DFT results

At the r²SCAN level, LiAu4In in C2/m shows a density of 14.37 g/cm³, an energy above competing phases of 25 meV/atom and a states at Fermi level of 0.28 per eV per atom.
According to r²SCAN, Hf3CAs in Cmcm has a density of 12.52 g/cm³, an energy above competing phases of -32 meV/atom, a cohesive energy of 6.94 eV/atom and a states at Fermi level of 0.36 per eV per atom.
At the r²SCAN+rVV10 level, CuSc2Se4 in Fd-3m shows a density of 4.90 g/cm³, an energy above competing phases of 51 meV/atom, a cohesive energy of 4.74 eV/atom and a states at Fermi level of 0.38 per eV per atom.
At the r²SCAN level, Sr2Bi2Te5 in P-3m1 shows a density of 6.13 g/cm³, an energy above competing phases of 36 meV/atom and a cohesive energy of 3.19 eV/atom.
At the r²SCAN+U level, Zn2NiSeO6 in R3 shows a density of 6.05 g/cm³ and an energy above competing phases of 59 meV/atom.
According to r²SCAN, CaZnBi2 in I4/mmm has a density of 7.83 g/cm³, an energy above competing phases of 52 meV/atom, a cohesive energy of 2.48 eV/atom and a states at Fermi level of 0.18 per eV per atom.
According to r²SCAN, OsAl3 in P42/mnm has a density of 6.40 g/cm³, an energy above competing phases of 64 meV/atom and a cohesive energy of 5.18 eV/atom.
According to r²SCAN+rVV10, YPt7Si2 in I4/mmm has a density of 15.66 g/cm³, an energy above competing phases of 0 meV/atom, a cohesive energy of 6.55 eV/atom and a states at Fermi level of 0.27 per eV per atom.
At the r²SCAN+rVV10 level, ZnHPO4·H2O in P-1 shows a density of 3.17 g/cm³, an energy above competing phases of 25 meV/atom and a cohesive energy of 4.34 eV/atom.
According to rev-vdW-DF2, BiSe4S in P2/m has a density of 6.26 g/cm³, an energy above competing phases of 178 meV/atom and a states at Fermi level of 0.44 per eV per atom.
At the r²SCAN level, Ti2Nb2C3 in R-3m shows a density of 6.36 g/cm³, an energy above competing phases of -5 meV/atom, a cohesive energy of 7.27 eV/atom and a states at Fermi level of 0.21 per eV per atom.
At the r²SCAN level, Au2InGaO4 in P-3m1 shows a density of 9.99 g/cm³, an energy above competing phases of 70 meV/atom and a cohesive energy of 4.13 eV/atom.
At the r²SCAN level, NaScTe2 in R-3m shows a density of 4.64 g/cm³, an energy above competing phases of -91 meV/atom and a cohesive energy of 3.82 eV/atom.
At the r²SCAN level, MgZn2S3 in Cmc21 shows a density of 3.37 g/cm³, an energy above competing phases of 17 meV/atom and a cohesive energy of 3.45 eV/atom.
At the r²SCAN level, Sr3NpO6 in R-3 shows a density of 5.71 g/cm³, an energy above competing phases of -36 meV/atom and a cohesive energy of 5.94 eV/atom.
According to r²SCAN, YCu4Al2 in I4/mmm has a density of 6.40 g/cm³, an energy above competing phases of 19 meV/atom, a cohesive energy of 4.21 eV/atom and a states at Fermi level of 0.37 per eV per atom.
According to r²SCAN, BeCdSi2P4 in I-4 has a density of 3.31 g/cm³, an energy above competing phases of 48 meV/atom and a cohesive energy of 3.79 eV/atom.
At the r²SCAN+rVV10 level, Ta8Ir in I4/mmm shows a density of 17.48 g/cm³, an energy above competing phases of 27 meV/atom, a cohesive energy of 8.47 eV/atom and a states at Fermi level of 0.84 per eV per atom.
At the r²SCAN level, CaCe2N3 in C2/m shows a density of 6.24 g/cm³, an energy above competing phases of 8 meV/atom, a cohesive energy of 5.64 eV/atom and a states at Fermi level of 0.75 per eV per atom.
According to r²SCAN, W2P3 in C2/m has a density of 9.83 g/cm³, an energy above competing phases of 24 meV/atom, a cohesive energy of 5.62 eV/atom and a states at Fermi level of 0.30 per eV per atom.
At the r²SCAN level, Sc3Se in Cmcm shows a density of 4.17 g/cm³, an energy above competing phases of 25 meV/atom, a cohesive energy of 4.55 eV/atom and a states at Fermi level of 0.60 per eV per atom.
According to GGA-PBEsol, Ho3SnN in Pm-3m has a density of 10.02 g/cm³, an energy above competing phases of 0 meV/atom and a states at Fermi level of 0.53 per eV per atom.
At the r²SCAN+U level, Ni3O(OH)4 in Pnma shows a density of 3.92 g/cm³ and an energy above competing phases of 43 meV/atom.
In the lab, CaSi2 (C12, R-3m) shows a density of 2.5 g/cm³. At the r²SCAN+rVV10 level, AlB2-type calcium disilicide shows a density of 2.65 g/cm³, a cohesive energy of 4.31 eV/atom and a states at Fermi level of 0.496 per eV per atom.